Calculated properties

rhombohedral As3 Ga1 In2 in #146, point defect Hf_{In} (site 2 of 2), 1 in 8
functional: r2SCAN
length of lattice vector a: 7.319 Å
c-axis lattice parameter: 20.67 Å
⟨dNN⟩ (dopant site, 4-fold coordination): 2.600 Å
volumetric strain based on volume per atom: 0.534 %

MnAu2 in Pnma, Mo substituting for Mn, 1 in 8
functional: PBEsol
length of lattice vector a: 5.715 Å
unit-cell edge length b: 3.942 Å
c-axis lattice parameter: 8.550 Å
⟨dNN⟩ (dopant site, 12-fold coordination): 2.820 Å
volumetric strain based on volume per atom: 0.177 %

tetragonal Co1 Sc4 in #87
functional: r2SCAN
density of states N(E) averaged over approximately EF ± 0.2 eV: 1.110 states/eV per atom

BaTa2Se2S4 in Cm
functional: r2SCAN
atomic volume: 28 Å3/atom